Calculated properties

Compound  Symmetry  System  Functional  Result  experiment
Mn3AgN  P-4m2  +1% biaxial strain parallel to (001)  DFT-PBEsol  length of lattice vector a 3.949 Å; c lattice constant 3.769 Å; ρ 8.100 g/cm^3; average nearest-neighbor distance 2.081 Å; shortest Ag–neighbor distance in the first coordination shell 2.683 Å; maximum distance from Ag to its first-shell neighbors 2.792 Å  -
Li2FeAlO4  Pc  -  PBE+U  length of lattice vector a 5.019 Å; lattice parameter b 5.455 Å; c lattice constant 8.128 Å; conventional unit cell angle β 128.1 deg  -
Ag5Ti2F13  C2/m  +1.5% biaxial strain parallel to (001)  DFT-PBEsol  length of lattice vector a 11.40 Å; lattice parameter b 5.819 Å; c lattice constant 8.209 Å; ρ 5.404 g/cm^3; average nearest-neighbor distance 2.061 Å; shortest Ag–neighbor distance in the first coordination shell 2.348 Å  -
MoB2  P63/mmc  +1.5% biaxial strain in the (11-20) plane  DFT-PBEsol  length of lattice vector a 2.931 Å; c lattice constant 7.812 Å; ρ 6.797 g/cm^3; average nearest-neighbor distance 1.956 Å; shortest Mo–neighbor distance in the first coordination shell 2.273 Å; maximum distance from Mo to its first-shell neighbors 2.349 Å  unstrained MoB2 (phase not stated): density = 7.87 g/cm³
Hf2CoNi3Si4  C222  -  DFT-PBEsol  length of lattice vector a 5.230 Å; lattice parameter b 9.630 Å; c lattice constant 5.228 Å; ρ 8.885 g/cm^3; average nearest-neighbor distance 2.356 Å; shortest Co–neighbor distance in the first coordination shell 2.230 Å  -
TaSnS2  P63/mmc  -  DFT-PBE  length of lattice vector a 3.336 Å; c lattice constant 17.68 Å; ρ 7.089 g/cm^3; average nearest-neighbor distance 2.575 Å  a = 3.305, c = 17.434 Å (295 K), density = 7.31 g/cm³ (density from cell, neutron powder diffraction)
AlN  -  uniaxial [11-20] strain of -2.25%  DFT-PBE  length of lattice vector a 3.126 Å; c lattice constant 5.037 Å; ρ 3.240 g/cm^3; average nearest-neighbor distance 1.889 Å; shortest Al–neighbor distance in the first coordination shell 1.889 Å; maximum distance from Al to its first-shell neighbors 1.911 Å  unstrained AlN (wurtzite, P63mc): a = 3.112, c = 4.982 Å, density = 3.2 g/cm³ (technical-grade ceramic, approximate guide value)
LiOH  Cmcm  -  PBE+D3(BJ)  length of lattice vector a 2.921 Å; lattice parameter b 10.39 Å; c lattice constant 2.934 Å; ρ 1.786 g/cm^3; average nearest-neighbor distance 1.290 Å; shortest distance between lithium and a neighbouring atom 1.935 Å  LiOH (tetragonal, P4/nmm): density = 1.45 g/cm³